Relaxed structures from a DFT study of Pd at the Σ7 (111) twist grain boundary in fcc Cu

They can include metastable forms and reference structures, such as a clean host or a free molecule. Learned potentials proposed many of the starting structures, and made any amorphous part.

A periodic cell (Cu272Pd), relaxed in r2SCAN with the first 42 atoms held:
273
Lattice="10.0342 5.7932 0 -10.0342 5.7932 0 0.9193 1.8469 27.0566" pbc="T T T"
Cu -2.649 2.04 0.041
Cu -4.966 2.892 0.038
Cu 1.723 2.892 0.038
Cu -0.711 3.716 0.015
Cu 5.978 3.716 0.015
Cu -7.898 6.226 0.034
Cu -1.209 6.226 0.034
Cu 5.481 6.226 0.034
Cu -5.994 7.833 0.041
Cu 0.696 7.833 0.041
Cu -1.621 8.685 0.038
Cu 2.634 9.509 0.015
Cu -0.296 1.278 0.087
Cu -3.052 4.601 0.088
Cu 3.637 4.601 0.088
Cu -5.489 5.315 0.107
Cu 1.201 5.315 0.107
Cu 7.89 5.315 0.107
Cu -3.64 7.071 0.087
Cu 3.049 7.071 0.087
Cu 0.293 10.394 0.088
Cu 1.228 2.668 24.914
Cu -2.705 5.989 24.91
Cu 3.984 5.988 24.91
Cu -4.551 7.746 24.891
Cu 2.138 7.746 24.891
Cu 8.828 7.746 24.891
Cu -2.117 8.461 24.914
Cu 4.572 8.461 24.914
Cu 0.64 11.782 24.91
Cu 3.565 3.552 24.982
Cu -0.69 4.374 24.962
Cu -5.063 5.232 24.956
Cu 1.626 5.232 24.956
Cu -6.964 6.836 24.963
Cu -0.274 6.836 24.963
Cu 6.415 6.836 24.963
Cu 0.22 9.345 24.982
Cu 6.91 9.345 24.982
Cu -4.034 10.167 24.962
Cu 2.655 10.167 24.962
Cu -1.718 11.024 24.956
Cu 2.632 1.786 2.119
Cu 0.249 2.631 2.11
Cu -2.14 3.435 2.107
Cu 4.55 3.435 2.108
Cu -4.523 4.265 2.133
Cu 2.167 4.264 2.134
Cu -6.941 5.097 2.114
Cu -0.251 5.096 2.114
Cu 6.438 5.097 2.115
Cu -9.317 5.942 2.129
Cu -2.627 5.942 2.129
Cu 4.062 5.942 2.129
Cu -5.023 6.75 2.132
Cu 1.667 6.75 2.132
Cu 8.355 6.75 2.131
Cu -0.713 7.579 2.119
Cu 5.976 7.579 2.119
Cu -3.096 8.425 2.111
Cu 3.594 8.425 2.11
Cu 1.205 9.228 2.107
Cu -1.178 10.058 2.133
Cu 1.196 1.514 4.18
Cu -1.191 2.338 4.178
Cu -3.578 3.162 4.181
Cu 3.112 3.162 4.185
Cu -5.971 3.996 4.18
Cu 0.719 3.994 4.181
Cu -1.673 4.819 4.177
Cu 5.016 4.819 4.179
Cu -4.06 5.649 4.188
Cu 2.631 5.648 4.187
Cu 9.319 5.648 4.186
Cu -6.452 6.473 4.183
Cu 0.238 6.472 4.182
Cu 6.927 6.473 4.184
Cu -2.149 7.308 4.182
Cu 4.541 7.308 4.181
Cu -4.535 8.131 4.18
Cu 2.154 8.131 4.178
Cu -0.233 8.954 4.182
Cu -2.627 9.788 4.182
Cu 1.67 10.612 4.178
Cu -0.242 1.233 6.241
Cu 1.671 2.884 6.245
Cu -0.72 3.715 6.24
Cu -3.107 4.541 6.242
Cu 3.582 4.54 6.246
Cu -5.496 5.37 6.245
Cu 1.194 5.367 6.245
Cu 7.882 5.369 6.247
Cu -7.887 6.196 6.24
Cu -1.196 6.197 6.241
Cu 5.492 6.197 6.243
Cu -3.586 7.026 6.246
Cu 3.105 7.025 6.242
Cu 0.716 7.849 6.243
Cu -5.973 7.85 6.248
Cu 7.403 7.852 6.244
Cu -1.675 8.679 6.244
Cu 5.015 8.68 6.241
Cu -4.064 9.508 6.244
Cu 2.625 9.508 6.241
Cu 0.235 10.333 6.241
Cu 0.228 2.611 8.303
Cu -2.157 3.436 8.305
Cu 4.532 3.434 8.311
Cu -4.541 4.26 8.301
Cu 2.146 4.252 8.306
Cu -6.931 5.094 8.302
Cu -0.24 5.092 8.302
Cu 6.448 5.092 8.306
Cu -2.631 5.919 8.299
Cu 4.056 5.918 8.302
Cu -5.021 6.745 8.316
Cu 1.67 6.742 8.305
Cu 8.355 6.75 8.306
Cu -7.411 7.566 8.311
Cu -0.72 7.57 8.307
Cu 5.966 7.572 8.307
Cu -3.116 8.404 8.307
Cu 3.575 8.402 8.3
Cu 1.185 9.227 8.303
Cu -1.201 10.05 8.307
Cu 0.707 11.713 8.294
Cu 4.074 9.783 10.347
Cu 1.659 10.622 10.339
Cu 1.171 1.512 10.354
Cu -1.21 2.342 10.377
Cu -3.59 3.145 10.376
Cu 3.094 3.132 10.381
Cu 0.711 3.986 10.369
Cu -1.666 4.817 10.354
Cu 5.019 4.814 10.359
Cu -4.057 5.628 10.361
Cu 2.625 5.613 10.357
Cu -6.442 6.46 10.388
Cu 0.249 6.466 10.374
Cu 6.931 6.473 10.374
Cu -2.164 7.303 10.355
Cu 4.519 7.303 10.358
Cu -4.552 8.13 10.384
Cu 2.133 8.114 10.36
Cu -0.251 8.934 10.377
Cu -2.635 9.78 10.374
Cu -0.734 11.427 10.351
Cu -0.695 3.731 12.45
Cu -3.034 4.5 12.408
Cu 3.636 4.481 12.406
Cu -1.204 6.246 12.385
Cu 5.484 6.242 12.385
Cu -7.911 6.289 12.399
Cu 3.056 6.927 12.403
Cu -3.622 6.977 12.403
Cu 9.728 6.98 12.402
Cu 0.222 10.313 12.389
Cu 1.621 2.89 12.455
Cu 1.201 5.338 12.461
Cu 7.878 5.348 12.459
Cu -5.432 5.355 12.472
Cu -5.972 7.845 12.483
Cu 0.679 7.835 12.488
Cu 7.4 7.85 12.481
Cu -1.731 8.674 12.46
Cu 5.017 8.666 12.457
Cu -4.045 9.525 12.454
Pd 2.636 9.529 12.491
Cu 0.287 1.623 14.64
Cu 2.638 2.386 14.595
Cu -1.727 3.242 14.591
Cu 0.701 4.065 14.571
Cu -3.639 4.953 14.643
Cu 3.04 4.958 14.636
Cu -5.495 6.578 14.602
Cu 1.19 6.57 14.596
Cu 7.893 6.574 14.592
Cu -3.073 7.425 14.648
Cu 3.623 7.439 14.637
Cu -0.72 8.172 14.607
Cu 5.992 8.179 14.611
Cu -5.082 9.042 14.593
Cu -2.646 9.862 14.572
Cu 4.078 9.866 14.623
Cu -0.3 10.737 14.649
Cu -1.217 5.666 14.663
Cu 5.473 5.672 14.664
Cu 1.584 9.016 14.683
Cu 2.134 11.444 14.67
Cu -0.258 2.986 16.668
Cu 2.13 3.794 16.664
Cu -2.175 4.62 16.696
Cu 4.51 4.625 16.692
Cu -6.45 5.458 16.691
Cu 0.237 5.451 16.677
Cu 6.929 5.456 16.674
Cu -4.075 6.297 16.692
Cu 2.615 6.302 16.686
Cu 9.306 6.299 16.689
Cu -8.366 7.106 16.69
Cu -1.685 7.103 16.697
Cu 5.009 7.11 16.692
Cu -5.989 7.94 16.68
Cu 0.69 7.926 16.706
Cu 7.396 7.936 16.682
Cu -3.608 8.784 16.671
Cu 3.088 8.78 16.692
Cu -1.217 9.584 16.671
Cu 5.483 9.587 16.684
Cu 1.163 10.42 16.716
Cu 1.179 2.705 18.739
Cu 3.564 3.529 18.747
Cu -0.73 4.358 18.746
Cu 5.958 4.362 18.744
Cu 1.662 5.187 18.742
Cu 6.438 6.839 18.747
Cu -4.555 7.674 18.744
Cu 8.826 7.673 18.744
Cu -2.168 8.497 18.743
Cu 4.524 8.497 18.75
Cu -1.683 10.979 18.743
Cu -3.122 3.526 18.754
Cu -5.027 5.186 18.752
Cu -2.645 6.01 18.754
Cu 4.047 6.014 18.751
Cu -6.942 6.842 18.752
Cu -0.257 6.834 18.757
Cu 2.135 7.672 18.753
Cu 0.217 9.32 18.76
Cu 2.614 10.154 18.756
Cu 0.702 11.81 18.758
Cu -1.69 3.256 20.814
Cu 0.704 4.09 20.808
Cu -3.599 4.912 20.82
Cu 3.09 4.913 20.814
Cu -1.215 5.735 20.816
Cu 5.477 5.737 20.813
Cu -5.516 6.573 20.811
Cu 1.173 6.571 20.812
Cu 7.864 6.572 20.808
Cu -3.125 7.397 20.805
Cu 3.566 7.397 20.808
Cu 10.255 7.399 20.807
Cu -7.429 8.227 20.814
Cu -0.741 8.223 20.818
Cu 5.951 8.224 20.817
Cu 1.653 9.05 20.818
Cu -5.036 9.051 20.811
Cu -2.642 9.884 20.808
Cu 4.048 9.883 20.814
Cu -0.256 10.707 20.819
Cu 2.132 11.532 20.817
Cu -0.244 2.996 22.863
Cu 2.138 3.826 22.889
Cu -2.162 4.627 22.888
Cu 4.528 4.629 22.886
Cu 0.219 5.473 22.877
Cu 6.909 5.474 22.877
Cu -4.09 6.304 22.864
Cu 2.6 6.303 22.864
Cu -8.383 7.113 22.869
Cu -1.695 7.111 22.87
Cu 4.996 7.112 22.869
Cu -6.007 7.957 22.882
Cu 0.682 7.956 22.884
Cu 7.372 7.956 22.882
Cu -3.589 8.789 22.862
Cu 3.101 8.788 22.864
Cu -1.208 9.619 22.889
Cu 5.483 9.618 22.891
Cu 1.183 10.422 22.888
Cu 3.564 11.267 22.879
Cu -0.745 12.097 22.864

A periodic cell (Cu272Pd), relaxed in r2SCAN with the first 42 atoms held:
273
Lattice="10.0342 5.7932 0 -10.0342 5.7932 0 0.9193 1.8469 27.0566" pbc="T T T"
Cu -2.649 2.04 0.041
Cu -4.966 2.892 0.038
Cu 1.723 2.892 0.038
Cu -0.711 3.716 0.015
Cu 5.978 3.716 0.015
Cu -7.898 6.226 0.034
Cu -1.209 6.226 0.034
Cu 5.481 6.226 0.034
Cu -5.994 7.833 0.041
Cu 0.696 7.833 0.041
Cu -1.621 8.685 0.038
Cu 2.634 9.509 0.015
Cu -0.296 1.278 0.087
Cu -3.052 4.601 0.088
Cu 3.637 4.601 0.088
Cu -5.489 5.315 0.107
Cu 1.201 5.315 0.107
Cu 7.89 5.315 0.107
Cu -3.64 7.071 0.087
Cu 3.049 7.071 0.087
Cu 0.293 10.394 0.088
Cu 1.228 2.668 24.914
Cu -2.705 5.989 24.91
Cu 3.984 5.988 24.91
Cu -4.551 7.746 24.891
Cu 2.138 7.746 24.891
Cu 8.828 7.746 24.891
Cu -2.117 8.461 24.914
Cu 4.572 8.461 24.914
Cu 0.64 11.782 24.91
Cu 3.565 3.552 24.982
Cu -0.69 4.374 24.962
Cu -5.063 5.232 24.956
Cu 1.626 5.232 24.956
Cu -6.964 6.836 24.963
Cu -0.274 6.836 24.963
Cu 6.415 6.836 24.963
Cu 0.22 9.345 24.982
Cu 6.91 9.345 24.982
Cu -4.034 10.167 24.962
Cu 2.655 10.167 24.962
Cu -1.718 11.024 24.956
Cu 2.633 1.784 2.12
Cu 0.251 2.628 2.11
Cu -2.138 3.433 2.107
Cu 4.552 3.432 2.109
Cu -4.521 4.263 2.133
Cu 2.169 4.262 2.133
Cu -6.939 5.095 2.114
Cu -0.249 5.094 2.113
Cu 6.44 5.095 2.115
Cu -9.316 5.94 2.129
Cu -2.626 5.94 2.131
Cu 4.064 5.94 2.129
Cu -5.021 6.748 2.133
Cu 1.668 6.747 2.132
Cu 8.356 6.748 2.131
Cu -0.712 7.577 2.118
Cu 5.978 7.578 2.118
Cu -3.094 8.422 2.111
Cu 3.596 8.423 2.11
Cu 1.206 9.225 2.107
Cu -1.177 10.056 2.133
Cu 1.2 1.508 4.182
Cu -1.187 2.334 4.176
Cu -3.573 3.159 4.181
Cu 3.116 3.157 4.186
Cu -5.967 3.992 4.179
Cu 0.722 3.988 4.179
Cu -1.669 4.815 4.178
Cu 5.019 4.814 4.181
Cu -4.056 5.644 4.191
Cu 2.634 5.642 4.187
Cu 9.32 5.644 4.186
Cu -6.449 6.469 4.185
Cu 0.24 6.467 4.181
Cu 6.928 6.47 4.184
Cu -2.145 7.304 4.183
Cu 4.545 7.304 4.18
Cu -4.532 8.127 4.181
Cu 2.158 8.127 4.177
Cu -0.231 8.95 4.18
Cu -2.624 9.784 4.183
Cu 1.673 10.608 4.176
Cu -0.237 1.227 6.242
Cu 1.676 2.876 6.245
Cu -0.716 3.707 6.24
Cu -3.1 4.535 6.244
Cu 3.586 4.533 6.249
Cu 1.197 5.357 6.241
Cu 7.883 5.364 6.246
Cu -7.882 6.188 6.244
Cu -1.191 6.191 6.243
Cu 5.495 6.191 6.244
Cu -3.58 7.02 6.248
Cu 3.11 7.018 6.239
Cu -5.968 7.844 6.25
Cu 0.718 7.843 6.24
Cu 7.411 7.845 6.243
Cu -1.67 8.674 6.246
Cu 5.025 8.675 6.239
Cu -4.06 9.502 6.246
Cu 2.63 9.503 6.237
Cu 0.236 10.33 6.238
Cu -5.491 5.362 6.25
Cu 0.235 2.602 8.305
Cu -2.151 3.424 8.309
Cu 4.538 3.425 8.315
Cu 2.152 4.24 8.309
Cu -4.529 4.255 8.308
Cu -6.923 5.081 8.31
Cu -0.239 5.078 8.303
Cu 6.45 5.086 8.309
Cu -2.623 5.911 8.303
Cu 4.059 5.909 8.308
Cu -5.011 6.738 8.316
Cu 1.67 6.717 8.286
Cu 8.366 6.739 8.309
Cu -7.404 7.557 8.311
Cu -0.714 7.564 8.31
Cu 5.981 7.562 8.305
Cu -3.11 8.396 8.311
Cu 3.603 8.4 8.282
Cu 1.179 9.237 8.284
Cu -1.202 10.047 8.307
Cu 0.714 11.708 8.297
Cu 1.182 1.506 10.36
Cu -1.199 2.326 10.384
Cu -3.582 3.13 10.384
Cu 3.102 3.124 10.386
Cu 0.714 3.972 10.375
Cu -1.67 4.798 10.362
Cu 5.029 4.797 10.366
Cu -4.05 5.619 10.369
Cu 2.638 5.577 10.374
Cu 0.221 6.432 10.378
Cu -6.427 6.465 10.383
Cu 6.954 6.456 10.378
Cu -2.169 7.291 10.363
Cu 4.569 7.274 10.364
Cu -4.543 8.12 10.39
Pd 2.147 8.121 10.404
Cu -0.286 8.938 10.387
Cu -2.633 9.773 10.379
Cu 4.096 9.796 10.382
Cu 1.679 10.644 10.363
Cu -0.714 11.413 10.363
Cu -3.05 4.476 12.416
Cu 3.652 4.466 12.422
Cu -1.206 6.229 12.392
Cu 5.517 6.226 12.393
Cu -7.881 6.254 12.394
Cu -3.626 6.952 12.415
Cu 9.753 6.954 12.408
Cu 0.306 10.276 12.41
Cu 1.625 2.877 12.46
Cu -0.692 3.718 12.454
Cu -5.465 5.334 12.476
Cu 1.208 5.333 12.467
Cu 7.917 5.326 12.466
Cu 3.083 6.91 12.465
Cu -5.967 7.837 12.487
Cu 0.695 7.834 12.525
Cu 7.409 7.838 12.482
Cu -1.721 8.659 12.47
Cu 4.966 8.655 12.462
Cu -4.029 9.509 12.461
Cu 2.664 9.546 12.504
Cu 0.273 1.641 14.645
Cu 2.634 2.398 14.601
Cu -1.74 3.254 14.592
Cu 0.694 4.075 14.574
Cu -3.652 4.965 14.642
Cu 3.033 4.969 14.639
Cu -5.5 6.585 14.6
Cu 1.187 6.577 14.609
Cu 7.877 6.582 14.593
Cu -0.715 8.189 14.616
Cu 5.981 8.193 14.604
Cu 1.601 9.043 14.613
Cu -5.087 9.052 14.596
Cu -2.654 9.873 14.578
Cu 4.047 9.873 14.589
Cu -0.312 10.751 14.637
Cu -1.223 5.679 14.672
Cu 5.459 5.685 14.673
Cu -3.075 7.439 14.65
Cu 3.617 7.447 14.677
Cu 2.12 11.465 14.667
Cu -0.266 2.998 16.671
Cu 2.124 3.804 16.667
Cu -2.184 4.63 16.696
Cu 4.505 4.632 16.698
Cu -6.457 5.467 16.683
Cu 0.232 5.461 16.683
Cu 6.922 5.465 16.677
Cu -4.08 6.307 16.691
Cu 2.611 6.307 16.698
Cu 9.3 6.307 16.686
Cu -8.374 7.117 16.692
Cu -1.687 7.116 16.699
Cu 5.009 7.119 16.705
Cu -5.993 7.947 16.682
Cu 0.696 7.944 16.691
Cu 7.388 7.946 16.681
Cu -3.612 8.793 16.674
Cu 3.077 8.796 16.687
Cu -1.222 9.596 16.671
Cu 5.47 9.597 16.674
Cu 1.158 10.426 16.7
Cu 1.173 2.712 18.741
Cu 3.559 3.535 18.75
Cu -0.737 4.366 18.748
Cu 5.954 4.368 18.747
Cu -5.033 5.193 18.747
Cu 1.656 5.193 18.747
Cu -4.559 7.681 18.745
Cu 8.82 7.68 18.744
Cu -2.172 8.506 18.745
Cu 4.517 8.506 18.749
Cu -1.688 10.987 18.744
Cu -3.13 3.534 18.751
Cu -2.649 6.019 18.754
Cu 4.043 6.021 18.757
Cu -6.947 6.848 18.751
Cu -0.258 6.845 18.753
Cu 6.435 6.846 18.753
Cu 2.13 7.681 18.752
Cu 0.214 9.328 18.752
Cu 2.608 10.163 18.751
Cu 0.697 11.815 18.753
Cu -1.695 3.261 20.814
Cu 0.699 4.094 20.81
Cu -3.604 4.918 20.818
Cu 3.087 4.918 20.817
Cu -1.217 5.741 20.815
Cu 5.474 5.742 20.815
Cu -5.519 6.577 20.81
Cu 1.17 6.576 20.813
Cu 7.861 6.577 20.811
Cu -3.128 7.402 20.806
Cu 3.562 7.402 20.809
Cu 10.251 7.403 20.806
Cu -7.432 8.231 20.815
Cu -0.743 8.229 20.816
Cu 5.947 8.23 20.816
Cu -5.039 9.055 20.813
Cu 1.649 9.056 20.816
Cu -2.645 9.889 20.81
Cu 4.044 9.889 20.812
Cu -0.258 10.712 20.816
Cu 2.128 11.536 20.815
Cu -0.246 2.998 22.863
Cu 2.136 3.828 22.89
Cu -2.164 4.631 22.887
Cu 4.526 4.631 22.887
Cu 0.217 5.476 22.878
Cu 6.908 5.476 22.878
Cu -4.092 6.306 22.865
Cu 2.598 6.306 22.865
Cu -8.385 7.115 22.868
Cu -1.697 7.114 22.869
Cu 4.994 7.115 22.869
Cu -6.009 7.959 22.882
Cu 0.68 7.958 22.883
Cu 7.37 7.958 22.883
Cu -3.591 8.791 22.862
Cu 3.099 8.791 22.864
Cu -1.209 9.621 22.889
Cu 5.481 9.621 22.89
Cu 1.181 10.425 22.887
Cu 3.562 11.27 22.878
Cu -0.746 12.099 22.865

A periodic cell (Cu272Pd), relaxed in r2SCAN with the first 42 atoms held:
273
Lattice="10.0342 5.7932 0 -10.0342 5.7932 0 0.9193 1.8469 27.0566" pbc="T T T"
Cu -2.649 2.04 0.041
Cu -4.966 2.892 0.038
Cu 1.723 2.892 0.038
Cu -0.711 3.716 0.015
Cu 5.978 3.716 0.015
Cu -7.898 6.226 0.034
Cu -1.209 6.226 0.034
Cu 5.481 6.226 0.034
Cu -5.994 7.833 0.041
Cu 0.696 7.833 0.041
Cu -1.621 8.685 0.038
Cu 2.634 9.509 0.015
Cu -0.296 1.278 0.087
Cu -3.052 4.601 0.088
Cu 3.637 4.601 0.088
Cu -5.489 5.315 0.107
Cu 1.201 5.315 0.107
Cu 7.89 5.315 0.107
Cu -3.64 7.071 0.087
Cu 3.049 7.071 0.087
Cu 0.293 10.394 0.088
Cu 1.228 2.668 24.914
Cu -2.705 5.989 24.91
Cu 3.984 5.988 24.91
Cu -4.551 7.746 24.891
Cu 2.138 7.746 24.891
Cu 8.828 7.746 24.891
Cu -2.117 8.461 24.914
Cu 4.572 8.461 24.914
Cu 0.64 11.782 24.91
Cu 3.565 3.552 24.982
Cu -0.69 4.374 24.962
Cu -5.063 5.232 24.956
Cu 1.626 5.232 24.956
Cu -6.964 6.836 24.963
Cu -0.274 6.836 24.963
Cu 6.415 6.836 24.963
Cu 0.22 9.345 24.982
Cu 6.91 9.345 24.982
Cu -4.034 10.167 24.962
Cu 2.655 10.167 24.962
Cu -1.718 11.024 24.956
Cu 2.634 1.784 2.119
Cu 0.252 2.629 2.111
Cu -2.137 3.432 2.108
Cu 4.553 3.433 2.108
Cu -4.52 4.263 2.134
Cu 2.17 4.262 2.134
Cu -6.938 5.095 2.114
Cu -0.248 5.094 2.114
Cu 6.441 5.095 2.115
Cu -9.313 5.94 2.129
Cu -2.624 5.94 2.129
Cu 4.065 5.94 2.13
Cu -5.02 6.748 2.132
Cu 1.67 6.747 2.132
Cu 8.359 6.747 2.132
Cu -0.71 7.577 2.119
Cu 5.979 7.577 2.119
Cu -3.092 8.423 2.11
Cu 3.597 8.422 2.111
Cu 1.208 9.225 2.107
Cu -1.174 10.056 2.133
Cu 1.202 1.51 4.182
Cu -1.184 2.333 4.179
Cu -3.571 3.157 4.183
Cu 3.118 3.157 4.183
Cu -5.965 3.992 4.181
Cu 0.724 3.991 4.182
Cu -1.668 4.814 4.179
Cu 5.021 4.815 4.179
Cu -4.053 5.644 4.189
Cu 2.636 5.644 4.189
Cu 9.326 5.644 4.188
Cu -6.445 6.469 4.183
Cu 0.243 6.468 4.183
Cu 6.933 6.469 4.184
Cu -2.143 7.303 4.181
Cu 4.547 7.304 4.182
Cu -4.529 8.127 4.179
Cu 2.161 8.127 4.179
Cu -0.227 8.95 4.182
Cu -2.62 9.784 4.18
Cu 1.677 10.607 4.178
Cu -0.231 1.227 6.244
Cu 1.68 2.88 6.245
Cu -0.711 3.708 6.243
Cu -3.099 4.533 6.246
Cu 3.59 4.534 6.245
Cu -5.486 5.363 6.247
Cu 1.202 5.362 6.248
Cu 7.891 5.363 6.245
Cu -7.877 6.19 6.241
Cu -1.189 6.189 6.242
Cu 5.5 6.191 6.242
Cu -3.576 7.02 6.245
Cu 3.113 7.02 6.243
Cu -5.964 7.844 6.245
Cu 0.725 7.844 6.244
Cu 7.414 7.845 6.247
Cu -1.665 8.673 6.242
Cu 5.024 8.675 6.245
Cu -4.055 9.502 6.242
Cu 2.635 9.502 6.242
Cu 0.246 10.327 6.242
Cu 0.241 2.602 8.307
Cu -2.146 3.426 8.313
Cu 4.543 3.426 8.308
Cu 2.156 4.249 8.309
Cu -4.532 4.25 8.31
Cu -6.917 5.085 8.303
Cu -0.23 5.083 8.306
Cu 6.458 5.086 8.303
Cu -2.622 5.908 8.302
Cu 4.066 5.911 8.3
Cu -5.007 6.738 8.311
Cu 1.682 6.739 8.309
Cu 8.371 6.739 8.309
Cu -7.398 7.562 8.307
Cu -0.711 7.561 8.304
Cu 5.979 7.565 8.307
Cu -3.104 8.396 8.304
Cu 3.586 8.397 8.307
Cu 1.199 9.219 8.305
Cu -1.188 10.043 8.302
Cu 0.724 11.703 8.298
Cu 1.693 10.597 10.349
Cu 1.19 1.496 10.355
Cu -1.193 2.326 10.385
Cu -3.582 3.133 10.383
Cu 3.107 3.131 10.38
Cu 0.723 3.976 10.372
Cu -1.656 4.806 10.363
Cu 5.03 4.807 10.354
Cu -4.051 5.614 10.365
Cu 2.637 5.614 10.361
Cu -6.426 6.458 10.375
Cu 0.262 6.457 10.371
Cu 6.951 6.462 10.37
Cu -2.157 7.289 10.353
Cu 4.535 7.292 10.357
Cu -4.539 8.119 10.38
Cu 2.153 8.12 10.38
Cu -0.239 8.921 10.368
Cu -2.622 9.773 10.362
Cu 4.07 9.771 10.373
Cu -0.706 11.407 10.353
Cu -3.034 4.486 12.414
Cu 3.652 4.482 12.408
Cu 7.912 5.336 12.445
Cu -7.876 6.232 12.378
Cu -1.181 6.245 12.386
Cu 5.51 6.237 12.381
Cu 3.074 6.948 12.403
Cu 9.76 6.943 12.406
Cu -3.62 6.954 12.408
Cu -1.716 8.67 12.434
Cu -4.034 9.512 12.436
Cu 0.311 10.267 12.38
Cu 1.63 2.867 12.452
Cu -0.684 3.717 12.453
Cu -5.466 5.331 12.462
Cu 1.224 5.328 12.455
Cu -5.969 7.837 12.474
Cu 0.731 7.838 12.465
Cu 7.412 7.842 12.477
Cu 4.977 8.664 12.455
Cu 2.663 9.509 12.451
Cu -2.678 9.878 14.526
Cu 0.27 1.663 14.636
Cu 2.634 2.402 14.594
Cu -1.748 3.25 14.587
Cu 0.693 4.082 14.566
Cu -3.664 4.961 14.636
Cu 3.027 4.963 14.63
Cu -5.499 6.588 14.588
Cu 1.19 6.58 14.579
Cu 7.862 6.582 14.587
Cu -3.076 7.44 14.649
Cu 3.603 7.447 14.641
Cu -0.707 8.155 14.551
Cu 5.971 8.193 14.6
Cu -5.093 9.054 14.576
Cu 1.593 9.059 14.585
Cu 4.034 9.874 14.57
Cu -0.3 10.797 14.578
Cu -1.236 5.664 14.658
Cu 5.441 5.689 14.661
Cu 2.127 11.486 14.66
Pd -1.226 9.595 16.647
Cu -0.272 3.008 16.667
Cu 2.117 3.803 16.662
Cu -2.193 4.623 16.693
Cu 4.49 4.632 16.69
Cu -6.455 5.468 16.674
Cu 0.232 5.46 16.669
Cu 6.881 5.492 16.673
Cu -4.087 6.302 16.688
Cu 2.611 6.303 16.683
Cu 9.3 6.345 16.677
Cu -8.378 7.126 16.688
Cu -1.695 7.074 16.692
Cu 4.991 7.126 16.692
Cu -6.005 7.945 16.675
Cu 0.724 7.921 16.671
Cu 7.377 7.952 16.678
Cu -3.659 8.781 16.667
Cu 3.079 8.795 16.669
Cu 5.462 9.598 16.668
Cu 1.195 10.441 16.689
Cu 1.168 2.713 18.738
Cu 3.554 3.534 18.745
Cu -0.739 4.373 18.743
Cu 5.949 4.366 18.744
Cu -5.037 5.193 18.746
Cu 1.654 5.193 18.739
Cu -6.954 6.845 18.746
Cu -0.258 6.849 18.744
Cu -4.572 7.676 18.746
Cu 2.135 7.677 18.745
Cu 8.816 7.69 18.744
Cu 4.514 8.507 18.744
Cu 2.612 10.162 18.749
Cu 0.69 11.814 18.746
Cu -3.135 3.535 18.75
Cu -2.655 6.015 18.756
Cu 4.041 6.019 18.751
Cu 6.425 6.852 18.752
Cu -2.191 8.488 18.77
Cu 0.233 9.325 18.774
Cu -1.699 11.007 18.768
Cu -1.697 3.265 20.812
Cu 0.697 4.095 20.806
Cu -3.607 4.917 20.819
Cu 3.084 4.917 20.813
Cu -1.218 5.744 20.811
Cu 5.472 5.741 20.812
Cu -5.525 6.575 20.81
Cu 1.168 6.576 20.807
Cu 7.856 6.582 20.814
Cu -3.135 7.398 20.812
Cu 3.562 7.4 20.807
Cu 10.248 7.402 20.802
Cu -7.435 8.23 20.812
Cu -0.744 8.228 20.82
Cu 5.944 8.231 20.817
Cu -5.043 9.055 20.811
Cu 1.653 9.053 20.818
Cu -2.65 9.889 20.815
Cu 4.043 9.888 20.812
Cu -0.259 10.713 20.821
Cu 2.124 11.535 20.811
Cu -0.247 2.998 22.861
Cu 2.134 3.828 22.887
Cu -2.165 4.632 22.886
Cu 4.524 4.631 22.885
Cu 0.217 5.476 22.876
Cu 6.905 5.477 22.879
Cu -4.095 6.305 22.866
Cu 2.597 6.305 22.863
Cu -8.387 7.115 22.867
Cu -1.698 7.113 22.87
Cu 4.993 7.113 22.868
Cu -6.011 7.959 22.881
Cu 0.68 7.957 22.884
Cu 7.369 7.96 22.883
Cu -3.593 8.791 22.864
Cu 3.099 8.79 22.864
Cu -1.21 9.621 22.89
Cu 5.479 9.621 22.891
Cu 1.18 10.424 22.888
Cu 3.559 11.269 22.877
Cu -0.747 12.1 22.865
